crystal; symmetry; theory; remark; energy of mixing from TaC and NbC in the Fm-3m structure [meV/atom]
TaNbC2; P4/mmm; PW91; doubtful: it includes the strain energy of another functional's geometry; -3.208